Calculated properties

Q: What does HSE06 give for a substitutional Ti impurity at the Si site next to a H interstitial defect in beta-N4Si3 (μ_tot(q = +1) = 0 μB, μ_tot(q = 0) = 1 μB, q = 0 in a metastable atomic configuration)?
A: The transition level ε(+1/0) measured from the VBM is 2.78 eV and the transition level ε(+1/0) measured down from the CBM is 2.99 eV.

Task: estimate the r2SCAN+rVV10 result for a 2-atom Ir cluster on W(110), with half a layer of O in threefold hollows (2×1) (lowest form found, including any reaction with the surface) (remark: it reacts with the surface, and a lower structure may well be missing).
Answer: d_min(Ir-Ir) in the cluster 3.14 Å, overall charge state of the cluster from Bader charge analysis -1.48 e and adhesion energy relative to the free cluster frozen in its supported geometry (positive = bound) 12.21 eV

Task: estimate the PBEsol ΔSCF on r2SCAN+rVV10 geometries result for a surface Hf atom (bonded to 5 O, and to F of the adsorbate; 1.3 Å below the adsorbate-free surface's top heavy atom) beside reacted NF3 (split into NO (with O from the slab, on O) and 3 × F (on Hf)) on hydroxylated monoclinic HfO2 (001) facet with 7.6 μ-OH groups per nm² (adsorbed at an areal density of 0.95/nm²) (remark: its lab check passed, but had no case like this; other products may be lower; less sure for a transition metal in a compound).
Answer: Hf 4f7/2 binding energy shift relative to the substrate peak 0.04 eV

Q: What does r2SCAN on HSE06 geometries give for a substitutional N impurity at the O site next to a substitutional Ti impurity at the Hf site in zircon-type HfO4Si (charge 0, spin 1/2, about Cs symmetry, nucleus: O with 1 Si at 1.62 Å, 1 Hf at 2.09 Å and 1 Ti at 2.26 Å, 2.75 Å from the atom with the most spin, mean of 2 alike)?
A: The electric quadrupole interaction constant eQV_zz/h of O-17 is 2.94 MHz and the spin density integrated over the atom's Voronoi cell is 0.014 electrons.

Task: estimate the HSE06 on r2SCAN geometries result for a Ga atom (bonded to 4 O; 2.88 Å from the defect) at an O vacancy holding one H (charge +1; as H on metal; the missing O was bonded to 2 Ga and 1 Zn; nearest metals Ga at 1.7 Å, Zn at 2.2 Å, Ga at 2.9 Å, Ga at 3.0 Å and Zn at 3.3 Å) in a-InGaZnO (In:Ga:Zn = 1:2:1) (remark: such values missed their lab check; a learned potential made the glass; includes a lasting rearrangement of the glass).
Answer: C_Q(⁷¹Ga) -16.5 MHz

Q: What does PBEsol on r2SCAN+rVV10 geometries give for a freestanding (001)-oriented ZrO2 thin film 6 cation layers thick, cut from the ferroelectric orthorhombic Pca2_1 phase (polar direction [001], 1×2 periodicity, 2 each of OH⁻/H⁺ adsorbed on the positive/negative surface, 2 Zr-site Nd and 1 V_O, all per 53 Å² cell, dopants in the film's center) (remark: not checked against measurements; includes a rearrangement of a face)?
A: The Nd incorporation energy from hexagonal Nd2O3 with monoclinic ZrO2 formed is -0.100 eV per Nd.

Task: estimate the rev-vdW-DF2 result for an ordered monolayer of the phosphonic acid C12H11O3P (R-PO(OH)2 → RPO3H* + ½ H2, R = biphenyl-4-yl) on clean Au(111) single-crystal surface (molecular coverage 3.43 nm⁻², 1 per periodic cell) (remark: this kind of calculation missed its lab check; such tilts were far too large; without the herringbone reconstruction).
Answer: off-normal tilt of the molecular chains 36 deg

Task: estimate the r2SCAN+rVV10 result for Si2H6 on fluorinated anatase TiO2(101) (5.2 terminal and 5.2 bridging F per nm²) (adsorbed without dissociation, 0.86/nm²) (remark: at best metastable, as a reacted form is lower in r2SCAN+rVV10).
Answer: vacuum energy level shift on adsorption -0.06 eV

Q: What does r2SCAN+rVV10 give for a gain peak (mostly the O-H stretch of OH bonded to Si) in the infrared difference spectrum (after less before, reacting groups only, field normal to the surface, 20 cm-1 line width) of the step O-SiMe3* + SiH2Cl2 → O-SiH2Cl* + SiMe3Cl (earlier: SiMe3(NMe2) binds at O-H and loses NMe2 as HNMe2) on (101) surface of α-cristobalite SiO2 with 4.9 Q³ silanols/nm² (simulation cell of 1.6 nm²) (remark: such values missed their lab check in r2SCAN+rVV10; the product may have lower forms)?
A: The harmonic vibrational wavenumber ν̃ is 3834 cm-1.

Task: estimate the LDA result for monoclinic (P21/c) Hf0.5Zr0.5O2 with Sr on 6.25% of the cation sites and Nb on 12.5% of the cation sites (stress-free, one quasi-random Hf13Zr13Nb4Sr2O64 cell).
Answer: mean static dielectric constant at fixed strain 20.1, lowest principal clamped static permittivity ε^S 16.0, ε_2^S (static, ε_1^S ≤ ε_2^S ≤ ε_3^S, principal values) 21.2 and largest principal static dielectric constant at fixed strain 22.9

Q: What does PBE0-D3(BJ)/SMD//B3LYP-D4 give for the aqueous cleavage of the Ge-Si bond of GeH2(SiH3)-SiH3 (a cluster model of SiGe) by OH⁻ (no further explicit waters, etchant at 1 mol/L, direct path with no adduct) (remark: this method missed its lab check; the change with temperature is unreliable; with so few waters the barrier may be far off; ωB97M-V's barriers for Ge and SiGe are far above those from measured etch rates)?
A: The common logarithm of the transition-state theory (TST) rate per bond per second in 1 molar etchant at 80 °C is 1.5.

Task: estimate the HSE06 result for N on O's site next to Y on Al's site in alpha-Al2O3 [R-3c] (charge 0, spin 1/2, about C1 symmetry, nucleus: O with 4 Al at 1.86 to 1.97 Å, 2.62 Å from the atom with the most spin).
Answer: a_iso(¹⁷O) -9.32 MHz, ¹⁷O anisotropic HFCC A_aniso (A∥ = A_iso + 2A_aniso) -5.81 MHz, electric quadrupole interaction constant eQV_zz/h of O-17 2.40 MHz, asymmetry parameter η 0.51, spin density integrated over the atom's Voronoi cell 0.031 electrons and PAW-sphere s spin population of the atom 0.001 electrons

Task: estimate the HISS result for V_O with added S near the a-HfO2/a-In2O3 interface (a-In2O3 side of interface 1, d = 6.5 Å) (remark: one site in one model; a metastable level in HSE06; the same calculation in HSE06 missed its lab check).
Answer: E_t − E_v (+1/0), a-In2O3 1.27 eV

Task: estimate the HSE06 + one-dimensional multiphonon theory result for a substitutional N impurity at the O site in tetragonal GeO2 (total magnetic moment 1 μB for q = 0 and 0 μB for q = -1) (remark: from an extrapolated curve; other routes probably dominate; such values missed their lab check badly, and real capture can be far faster).
Answer: direct MPE hole capture cross section at 300 K (initial charge -1) 1.2e-15 cm², direct MPE hole capture cross section at 150 K (initial charge -1) 1.3e-15 cm², direct MPE hole capture cross section at 450 K (initial charge -1) 1.7e-15 cm², nonradiative hole capture coefficient at 300 K, direct multiphonon emission, for a centre initially in charge state -1 1.2e-08 cm³/s and local Arrhenius activation energy of the cross-section for capturing a hole at charge -1, near 300 K 0.01 eV

Q: What does PBEsol on HSE06 geometries give for Ge on Al's site next to Zr on Al's site in wurtzite AlN [P63mc] (charge -1, spin 1/2, about Cs symmetry, nucleus: Al with 4 N at 1.85 to 1.90 Å, 3.34 Å from the atom with the most spin, mean of 2 alike) (remark: the isotropic part lacks core polarization)?
A: The isotropic hyperfine parameter a for ²⁷Al is 23.8 MHz and the b(²⁷Al) = (A_∥ − A_iso)/2 is 1.34 MHz.

Q: What does r2SCAN+rVV10 give for the etch step (*O)(*Si)(*SiCl)SiCl + Cl(g) → (*Si)(*SiCl)SiCl2 + *O• (Cl• breaking the Si-O back bond, from the Si side; O inserted in one of its back bonds) on Si(100)-(2×1), with one Cl on each dimer atom (1.18 nm² cell) (remark: other bonds change too; without the halogen atom's spin-orbit coupling)?
A: The ZPE(product) − ZPE(separated reactants) is 0.00 eV.

Task: estimate the harmonic transition-state theory on r2SCAN+rVV10//rev-vdW-DF2 result for the reaction NbF5* → NbF4* + F* on Si-terminated NbSi2(10-12) precovered with 13.7 F per nm² (1.53 nm² cell) (remark: the same calculation in rev-vdW-DF2 missed its lab check on clean surfaces' barriers; the surface itself rearranges; the layer rearranges into a higher form than its reference, and a lower one may exist; may include a further rebuilding of the surface; no saddle, and the path may rise further; may be too fast, as any rise to the separated fragments isn't counted).
Answer: log10 of the unblocked reaction probability per gas-surface encounter at 300 °C (no blocking by the layer) -21.2

Q: What does PBEsol ΔSCF on r2SCAN+rVV10 geometries give for an F atom (in F5W; bonded to W, and to Ga of the surface; F-W 2.28 Å, F-surface Ga 1.84 Å) of reacted WF6 (split into F5W (on Ga and O) and F (on Ga)) on clean β-Ga2O3(010) slab (adsorbed at an areal density of 0.73/nm²) (remark: not checked against measurements; the surface is metastable, as it has a lower form; other products may be lower)?
A: The F 1s core-level shift (CLS) from the line of F bound to W in gas-phase WF6 is -2.50 eV.

Q: What does r2SCAN give for a hydroxyl's H at interstitial H (charge +1) in amorphous Ga-Zn oxide (Ga:Zn = 1:2) (remark: such values missed their lab check, which had only other elements; a learned potential made the glass; most sites include a lasting rearrangement of the glass)?
A: The average absolute value of C_Q(²H) across 27 sites is 0.236 MHz, the smallest ²H NMR quadrupolar coupling magnitude C_Q in a set of 27 sites is 0.121 MHz, the ²H nuclear quadrupole coupling constant C_Q (absolute value, maximum over 27 sites) is 0.293 MHz, the spread (1 s.d.) in the absolute value of the nuclear quadrupole coupling constant C_Q of ²H among 27 sites is 0.045 MHz, the avg. absolute ²H QCC (C_Q, 7 sites, attached O bonded to 1 Ga + 1 Zn) is 0.213 MHz and the avg. absolute ²H QCC (C_Q, 6 sites, attached O bonded to 1 Ga + 2 Zn) is 0.208 MHz.

Task: estimate the r2SCAN+rVV10 on rescaled r2SCAN geometries result for S bound to the Si vacancy in RhSi [Pnma] (S adjacent to 6 Rh and 2 Si) (remark: not checked against measurements).
Answer: binding energy of interstitial sulfur to the vacancy excluding ZPE (positive for attraction) 5.55 eV and S–vacancy binding energy (relative to interstitial S, positive for attraction, with r2SCAN ZPE correction) 5.58 eV

Task: estimate the HSE06 ΔSCF on r2SCAN geometries result for the N vacancy in sinoite (N2OSi2) (charge +3, atom: N with 4 Si at 1.79 to 2.04 Å, 4.5 Å from the defect) (remark: such values missed their lab check; metastable, as the same atoms form a lower defect; a lower, rearranged state exists).
Answer: N 1s core-electron binding energy shift (ΔCEBE) relative to the pristine lattice 2.68 eV

Task: estimate the PBEsol result for tellurium diffusion in bulk face-centered cubic silver (remark: the same calculation in r2SCAN missed its lab check).
Answer: Q = E_f + E_m (E_f = 0 if no defect must form) 1.45 eV

Task: estimate the r2SCAN ΔSCF on r2SCAN+rVV10 geometries result for a Cl atom (bonded to 3 Ta of the surface; one of 2 alike) of reacted Cl2 (split into 2 × Cl (on Ta)) on uncovered (110) face of tantalum (adsorbed at an areal density of 0.81/nm²) (remark: other products may be lower).
Answer: BE(Cl 2p3/2) relative to the Fermi edge with single-line experimental calibration 199.72 eV

Q: What does DD-PBE0 on HSE06 geometries give for a substitutional Al impurity at the Hf site next to a substitutional Ga impurity at the Hf site in ordered Hf0.5Zr0.5O2 [Pc] (polar orthorhombic phase, Hf and Zr in alternate (001) planes, charge -1, spin 1/2, about C1 symmetry, nucleus: Al with 6 O at 1.85 to 2.04 Å, part of the defect, 1.85 Å from the atom with the most spin) (remark: this charge is never the stable one; the isotropic part lacks core polarization)?
A: The isotropic hyperfine parameter a for ²⁷Al is -30.0 MHz and the b(²⁷Al) = (A_∥ − A_iso)/2 is 1.31 MHz.

Task: estimate the r2SCAN ΔSCF on r2SCAN+rVV10 geometries result for a Cl atom (bonded to Si, and to Ga of the surface; Cl-Si 2.48 Å, Cl-surface Ga 2.31 Å) of intact adsorbed Si2Cl6 on bare GaN (10-10) substrate (adsorbed at an areal density of 1.01/nm²) (remark: its lab check passed, but had no case like this; partly dissociated, with a bond stretched by over 18%; at best metastable, as a reacted form is lower).
Answer: Cl 2p3/2 core-level binding energy (CLBE, from the surface's pre-adsorption vacuum level, aligned to one measured peak) 204.03 eV

Task: estimate the rev-vdW-DF2 result for H2 adsorbed on Ru(0001) precovered with 9.8 NH per nm² (1.02 nm² cell).
Answer: net adsorbate charge (Bader partitioning of the electron density) -0.01 e, ΔΦ_ads 0.04 eV and highest harmonic vibrational frequency of the adsorbate 4196 cm-1

Task: estimate the rev-vdW-DF2 result for the reaction CH3CH(CH3)OH* → CH3CH(CH3)O* + H* on Rh(111) precovered with 6.0 Cl per nm² (1.01 nm² cell) (remark: this method missed its lab check on clean surfaces' barriers).
Answer: barrier height from the adsorbed reactant to the transition state 1.12 eV and change in apparent activation energy relative to the clean surface, both measured from the gas phase 0.30 eV

Task: estimate the rev-vdW-DF2 result for Al(acac)Cl2 adsorbed on Al/Cu-terminated η2-CuAl(001) (axes b < c < a) (acac: acetylacetonate) (remark: this method missed its lab check on binding energies).
Answer: harmonic ΔG_ads at 200 °C, 10 Pa -0.87 eV, harmonic ΔG_ads at 300 °C, 10 Pa -0.55 eV and harmonic ΔG_ads at 400 °C, 10 Pa -0.24 eV

Q: What does transition-state theory on rev-vdW-DF2 give for isolated Cr adatom on an h-BN monolayer (remark: the same calculation in r2SCAN+rVV10 missed its lab check on barriers; the prefactor is assumed, and may be tenfold off; only a scale, as the barrier is under 3 kT)?
A: The single-path hopping rate in the most favorable direction at 25 °C is 3.9e+12 s⁻¹, the single-path hopping rate in the most favorable direction at 100 °C is 5.4e+12 s⁻¹, the single-path hopping rate in the most favorable direction at 250 °C is 8.4e+12 s⁻¹ and the single-path hopping rate in the most favorable direction at 400 °C is 1.1e+13 s⁻¹.

Q: What does ωB97M-V//ωB97X-D3(BJ) give for the gas-phase reaction BHBr2 + H2 → BH2Br + HBr?
A: The Eckart κ(T) for the highest transition state at T = 100 °C is 1.6, the Eckart κ(T) for the highest transition state at T = 200 °C is 1.3, the Eckart κ(T) for the highest transition state at T = 300 °C is 1.2 and the Eckart κ(T) for the highest transition state at T = 400 °C is 1.1.

Task: estimate the r2SCAN-D4/SMD//B3LYP-D4 with no outer waters result for the reaction [Co(C2H4NO2)(H2O)4]²⁺ + C2H4NO2⁻ ⇌ [Co(C2H4NO2)2(H2O)2]⁺ + 2 H2O in aqueous solution (ligand, in any protonation state: glycinate) (remark: the same calculation in ωB97M-V/SMD missed its lab check; the method's mean absolute error on like measurements is 10.1 log units).
Answer: log K for binding at 25 °C 25.0

Q: What does r2SCAN on a learned potential's geometries give for an extra F atom in amorphous Ru72B28 (mean over cells) (remark: a learned potential made the glass)?
A: The average hop length on the easiest percolating route is 1.3 Å.